{"formula": "CaGeO3 perovskite", "sg": "#62", "case": "Sn_Ca defect, 1/8 substitution", "xc": "DFT-r2SCAN", "lattice parameter a [Å]": 5.295, "b lattice parameter [Å]": 7.476, "c-axis lattice parameter [Å]": 5.288, "mean dopant–neighbour distance over the 8 closest atoms [Å]": 2.583, "relative change in volume per atom [%]": 1.066}
{"formula": "CdF2", "sg": "#136", "case": "Zn_Cd defect, 1/8 substitution", "xc": "MACE-MPA-0+D3(BJ) (machine-learned potential)", "substitution energy E_sub [eV]": -0.22}
{"formula": "(101) Hf2TiRh3 surface", "sg": "#123", "case": "8.8 Å thick layer", "xc": "DFT-PBEsol", "vacuum work function [eV]": 4.06}
{"formula": "(010) RuSbAs surface", "sg": "#14", "case": "6.4 Å thick layer", "xc": "DFT-r2SCAN", "mean nearest-neighbour distance [Å]": 2.471, "film thickness t from the outermost nuclear positions [Å]": 5.083, "closest atom–atom distance [Å]": 2.377}
{"formula": "(0001) Hf2CuZn6 surface", "sg": "#164", "case": "11.1 Å thick layer", "xc": "r2SCAN+D3(BJ)-ATM+SOC", "remark": "doubtful: it includes the strain energy of another functional's geometry", "surface formation energy [J m⁻²]": 1.49}
{"formula": "GeS2", "sg": "Fdd2", "case": "(010) surface, 9.4 Å film", "xc": "HISS", "remark": "doubtful: it includes the strain energy of another functional's geometry", "surface formation energy [J m⁻²]": 0.32}
{"formula": "L12 CrPt3", "case": "Hf_Pt defect, 1/24 substitution", "xc": "DFT-r2SCAN", "remark": "doubtful", "net spin magnetization integrated over the cell [Bohr magnetons]": 25.49}
{"formula": "(10-10) Zr3Pt2AuAl3 surface", "sg": "#189", "case": "5.9 Å thick layer", "xc": "DFT-HSE06", "remark": "doubtful: it includes the strain energy of another functional's geometry", "surface formation energy [J m⁻²]": 2.17}
{"formula": "Sr5Cu3", "sg": "#69", "xc": "DFT-HSE06", "DOS near EF (about ±0.4 eV) [states/eV per atom]": 0.583}
{"formula": "(001) YCuS2 surface", "sg": "#19", "case": "18.5 Å thick layer", "xc": "PET-OMat-S (machine-learned potential)", "surface formation energy [J m⁻²]": 0.48}
{"formula": "Hf4VC5", "case": "(001) film, about 11 Å thick ({100} on the underlying cubic axes), with B for the outermost C", "xc": "rev-vdW-DF2", "remark": "doubtful", "DOS near EF (about ±0.2 eV) [states/eV per atom]": 0.381}
{"formula": "B8N3P4As", "sg": "Pmm2", "case": "zinc-on-boron substitution (site 1 of 6), x_Zn = 12.5%", "xc": "DFT-r2SCAN", "lattice parameter a [Å]": 2.983, "b lattice parameter [Å]": 6.319, "c-axis lattice parameter [Å]": 8.618, "mean dopant–neighbour distance over the 2 closest atoms [Å]": 1.969, "relative change in volume per atom [%]": 5.552}
{"formula": "FeNiSnO4", "sg": "#74", "case": "neutral Ni_Sn defect, supercell size: 28 atoms", "xc": "DFT-PBEsol", "DOS near EF (about ±0.4 eV) [states/eV per atom]": 0.443, "spin polarization around the Fermi energy [%]": -66.50, "largest atomic spin magnetic moment [Bohr magnetons]": 3.455}
{"formula": "(100) AgPS surface", "sg": "#62", "case": "17.7 Å thick layer", "xc": "DFT (LDA)", "DOS near EF (about ±0.2 eV) [states/eV per atom]": 0.066}
{"formula": "4H-Ag", "sg": "P63/mmc", "case": "Ca substituting for Ag (site 2 of 2), 1 in 36", "xc": "TM", "remark": "doubtful: it includes the strain energy of another functional's geometry", "substitution energy E_sub [eV]": -0.36}
{"formula": "ordered Zr3In0.5Al0.5", "sg": "#200", "case": "Ga_Al defect, 1/4 substitution", "xc": "DFT-r2SCAN", "lattice parameter a [Å]": 5.589, "mean dopant–neighbour distance over the 12 closest atoms [Å]": 3.112, "relative change in volume per atom [%]": -0.267}
{"formula": "KCr3S5", "sg": "#12", "case": "Cd_Cr defect (site 1 of 4), 1/12 substitution", "xc": "SCAN+rVV10", "remark": "not the ground state", "net spin magnetization integrated over the cell [Bohr magnetons]": 32, "largest atomic spin magnetic moment [Bohr magnetons]": 3.022}
{"formula": "Co2PtNiAl4", "sg": "#166", "case": "neutral Al_Pt defect, supercell size: 32 atoms", "xc": "PBEsol+DMFT", "largest paramagnetic-state d-shell local moment at long times [Bohr magnetons]": 0.397, "max. instantaneous d moment [Bohr magnetons]": 1.358}
{"formula": "Ta4MoSi3C8", "sg": "#156", "case": "B_C defect (site 4 of 8), 1/24 substitution", "xc": "HSE12s", "DOS near EF (about ±0.4 eV) [states/eV per atom]": 0.329}
{"formula": "ZrScCo4Al2", "sg": "#123", "xc": "HSE12s", "DOS near EF (about ±0.4 eV) [states/eV per atom]": 0.369, "spin polarization around the Fermi energy [%]": -19.73, "largest atomic spin magnetic moment [Bohr magnetons]": 1.882}
{"formula": "Y2Au4Zn5", "sg": "#69", "case": "neutral Au_Zn defect (site 3 of 3), supercell size: 33 atoms", "xc": "DFT-PBEsol", "DOS near EF (about ±0.4 eV) [states/eV per atom]": 0.362}
{"formula": "ordered Mg0.5Cd0.25Hg0.25Se", "sg": "#8", "xc": "DFT-HSE06", "average volume per atom [Å3/atom]": 27.7}
{"formula": "Ga2AlN2P", "sg": "#186", "case": "neutral V_N defect (next to 1 Al and 3 Ga), 36-atom cell, chemical potentials of the pure elements", "xc": "DFT-PBEsol", "energy of formation [eV]": 3.52}
{"formula": "Nb5Te4", "sg": "#87", "case": "I_Te defect, 1/12 substitution", "xc": "DFT-HSE06", "remark": "doubtful: the average over energy may be far from the value at the Fermi level itself, and can even change the other way", "DOS near EF (about ±0.4 eV) [states/eV per atom]": 0.263}
{"formula": "Pd3In", "sg": "#221", "case": "Bi_Pd defect, 1/24 substitution", "xc": "DFT-PBEsol", "DOS near EF (about ±0.4 eV) [states/eV per atom]": 0.508}
{"formula": "Co3Pt2Cu3", "sg": "#47", "case": "neutral Co_Cu defect (next to 4 Co, 4 Cu and 4 Pt), supercell size: 32 atoms", "xc": "GAM", "DOS near EF (about ±0.4 eV) [states/eV per atom]": 1.120, "spin polarization around the Fermi energy [%]": -78.94, "net spin magnetization integrated over the cell [Bohr magnetons]": 27.62, "largest atomic spin magnetic moment [Bohr magnetons]": 1.988}
{"formula": "NbWSSe3", "sg": "#31", "case": "sheet, 3-layer stack", "xc": "optB88-vdW", "DOS near EF (about ±0.2 eV) [states/eV per atom]": 0.461}
{"formula": "(001) ZrCoGe surface", "sg": "#62", "case": "10.7 Å thick layer", "xc": "SOGGA", "vacuum work function [eV]": 3.44}
{"formula": "Fr2PdH6", "sg": "#225", "xc": "DFT-HSE06", "heat of formation [eV per atom]": -0.24}
{"formula": "NiCu8", "sg": "I4/mmm", "case": "(001) surface, 5.3 Å film", "xc": "r2SCAN+rVV10", "surface formation energy [J m⁻²]": 2.15}
{"formula": "In2B2As3Sb", "sg": "#1", "xc": "r2SCAN+D3(BJ)", "DOS near EF (about ±0.4 eV) [states/eV per atom]": 0.148}
{"formula": "(110) FrRbMnF6 surface", "sg": "#216", "case": "9.4 Å thick layer", "xc": "HISS", "computed E_gap [eV]": 6.45}